First-principles data

At the HSE06 on r²SCAN geometries level, an In atom (bonded to 5 O at 2.09 to 2.24 Å) in amorphous In-Zn oxide (In:Zn = 2:1) (defect-free, quenched sample 3) (remark: such values missed their lab check, which had only other elements; a learned potential made the glass) shows a C_Q(¹¹⁵In) of 208 MHz.
According to HSE06 on r²SCAN geometries, an In atom (bonded to 5 O; 3.25 Å from the defect) at interstitial H (charge +1; as a hydroxyl; nearest metals Zn at 2.5 Å, In at 2.6 Å, In at 2.6 Å, In at 3.3 Å and Zn at 3.4 Å) in amorphous indium gallium zinc oxide with an atomic ratio of In:Ga:Zn = 4:1:1 (remark: such values missed their lab check, which had only other elements; a learned potential made the glass) has a C_Q(¹¹⁵In) of 165 MHz.
According to r2SCAN, an In atom (bonded to 6 O at 2.09 to 2.31 Å) in a-In-Ga-O (cation ratio In:Ga = 2:1) (defect-free, melt-quenched sample 5) (remark: such values missed their lab check, which had only other elements; a learned potential made the glass) has a C_Q(¹¹⁵In) of 157 MHz and an asymmetry η_Q of the quadrupole coupling tensor of 0.40.
At the LAK on r²SCAN geometries level, an In atom (with a share of the trapped electrons; neighbours O at 2.08, 2.12 and 2.17 Å; nearest metal Ga at 2.51 Å; 5.37 Å from the defect) at an O vacancy holding one H (charge -1; as H on metal; the missing O was bonded to 3 Ga; nearest metals Ga at 1.6 Å, Ga at 2.1 Å, Ga at 2.9 Å, In at 3.1 Å and In at 3.4 Å) in a-In-Ga-O (cation ratio In:Ga = 1:2) (remark: such values missed their lab check, which had only other elements; a learned potential made the glass; metals trap two of the electrons, and in HSE06 such forms are almost never as stable as charge +1; includes a lasting rearrangement of the glass) shows a C_Q(¹¹⁵In) of -425 MHz and an asymmetry η_Q of the quadrupole coupling tensor of 0.59.
According to HSE06 on r²SCAN geometries, an In atom (bonded to 6 O; to 5 O without the defect; 3.38 Å from the defect) at an O vacancy (charge 0; the missing O was bonded to 1 In and 3 Zn; nearest metals Zn at 1.3 Å, Zn at 1.5 Å, Zn at 2.1 Å, In at 2.6 Å and In at 3.4 Å) in a-In-Zn-O (cation ratio In:Zn = 1:5) (remark: such values missed their lab check, which had only other elements; a learned potential made the glass; includes a lasting rearrangement of the glass) has a C_Q(¹¹⁵In) of -116 MHz.
At the r2SCAN level, an In atom (bonded to 6 O; 2.66 Å from the defect) at an O vacancy (charge +2; the missing O was bonded to 1 In and 3 Ga; nearest metals Ga at 2.2 Å, Ga at 2.3 Å, Ga at 2.3 Å, In at 2.7 Å and Ga at 3.0 Å) in a-In-Ga-O (cation ratio In:Ga = 1:1) (remark: such values missed their lab check, which had only other elements; a learned potential made the glass) shows a C_Q(¹¹⁵In) of 272 MHz and an asymmetry η_Q of the quadrupole coupling tensor of 0.84.
According to r2SCAN, an In atom (bonded to 5 O at 2.08 to 2.18 Å) in amorphous indium gallium zinc oxide with an atomic ratio of In:Ga:Zn = 2:3:1 (defect-free, melt-quenched sample 7) (remark: such values missed their lab check, which had only other elements; a learned potential made the glass) has a C_Q(¹¹⁵In) of 251 MHz and an asymmetry η_Q of the quadrupole coupling tensor of 0.53.
At the LAK on r²SCAN geometries level, an In atom (bonded to 6 O; 3.98 Å from the defect) at interstitial H (charge -1; as H on metal; nearest metals Ga at 1.6 Å, Ga at 2.9 Å, In at 2.9 Å, In at 3.0 Å and Ga at 3.2 Å) in a-In-Ga-O (cation ratio In:Ga = 3:1) (remark: such values missed their lab check, which had only other elements; a learned potential made the glass; usually not the lowest form at this charge) shows a C_Q(¹¹⁵In) of -173 MHz.
At the r2SCAN level, an In atom (bonded to 6 O at 2.10 to 2.23 Å) in a-In-Zn-O (cation ratio In:Zn = 5:1) (defect-free, melt-quenched sample 4) (remark: such values missed their lab check, which had only other elements; a learned potential made the glass; the sign means little, as η is near 1) shows a C_Q(¹¹⁵In) of 104 MHz and an asymmetry η_Q of the quadrupole coupling tensor of 0.96.
According to LAK on r²SCAN geometries, an In atom (bonded to 4 O; to 6 O without the defect; 3.82 Å from the defect) at an O vacancy holding one H (charge -1; as H on metal; the missing O was bonded to 1 In and 2 Ga; nearest metals Ga at 1.9 Å, Ga at 1.9 Å, Zn at 3.0 Å, Ga at 3.1 Å and Ga at 3.2 Å) in amorphous indium gallium zinc oxide with an atomic ratio of In:Ga:Zn = 1:2:1 (remark: such values missed their lab check, which had only other elements; a learned potential made the glass; it may ionize in a larger cell; metals trap two of the electrons, and in HSE06 such forms are almost never as stable as charge +1; includes a lasting rearrangement of the glass) has a C_Q(¹¹⁵In) of 226 MHz.
According to HSE06 on r²SCAN geometries, an In atom (bonded to 5 O; to 6 O without the defect; 2.85 Å from the defect) at interstitial H (charge -1; as a hydroxyl; nearest metals In at 2.4 Å, Ga at 2.5 Å, In at 2.8 Å, In at 2.8 Å and In at 3.2 Å) in amorphous indium gallium zinc oxide with an atomic ratio of In:Ga:Zn = 2:1:1 (remark: such values missed their lab check, which had only other elements; a learned potential made the glass; it may ionize in a larger cell; metals trap two of the electrons, and in HSE06 such forms are almost never as stable as charge +1; includes a lasting rearrangement of the glass) has a C_Q(¹¹⁵In) of -285 MHz.
According to HSE06 on r²SCAN geometries, an In atom (bonded to 6 O at 2.15 to 2.28 Å) in amorphous indium gallium zinc oxide with an atomic ratio of In:Ga:Zn = 5:1:3 (defect-free, melt-quenched sample 5) (remark: such values missed their lab check, which had only other elements; a learned potential made the glass; the sign means little, as η is near 1) has a C_Q(¹¹⁵In) of -75 MHz.
According to LAK on r²SCAN geometries, an In atom (bonded to 5 O; 3.96 Å from the defect) at interstitial H (charge +1; as a hydroxyl; nearest metals Ga at 2.4 Å, In at 2.8 Å, Ga at 2.8 Å, Ga at 3.0 Å and In at 3.1 Å) in amorphous indium gallium zinc oxide with an atomic ratio of In:Ga:Zn = 1:4:1 (remark: such values missed their lab check, which had only other elements; a learned potential made the glass) has a C_Q(¹¹⁵In) of 392 MHz.
According to HSE06 on r²SCAN geometries, an In atom (bonded to 6 O; 3.59 Å from the defect) at interstitial H (charge -1; as H on metal; nearest metals Zn at 1.7 Å, Zn at 1.8 Å, Zn at 1.9 Å, Zn at 2.4 Å and Ga at 3.1 Å) in amorphous indium gallium zinc oxide with an atomic ratio of In:Ga:Zn = 1:3:6 (remark: such values missed their lab check, which had only other elements; a learned potential made the glass; usually not the lowest form at this charge; includes a lasting rearrangement of the glass) has a C_Q(¹¹⁵In) of -210 MHz.
At the LAK on r²SCAN geometries level, an In atom (bonded to 6 O; 3.61 Å from the defect) at interstitial H (charge -1; as a hydroxyl; nearest metals Ga at 2.4 Å, In at 2.7 Å, Ga at 2.8 Å, Ga at 3.0 Å and Ga at 3.0 Å) in amorphous In-Ga-Zn oxide (In:Ga:Zn = 3:2:1) (remark: such values missed their lab check, which had only other elements; a learned potential made the glass; metals trap two of the electrons, and in HSE06 such forms are almost never as stable as charge +1) shows a C_Q(¹¹⁵In) of -284 MHz.
At the r2SCAN level, an In atom (bonded to 5 O; to 6 O without the defect; 2.28 Å from the defect) at an O vacancy (charge +2; the missing O was bonded to 2 In and 1 Zn; nearest metals In at 2.3 Å, Zn at 2.6 Å, Zn at 2.8 Å, In at 2.9 Å and Zn at 3.2 Å) in amorphous indium gallium zinc oxide with an atomic ratio of In:Ga:Zn = 2:1:2 (remark: such values missed their lab check, which had only other elements; a learned potential made the glass) shows a C_Q(¹¹⁵In) of 246 MHz and an asymmetry η_Q of the quadrupole coupling tensor of 0.54.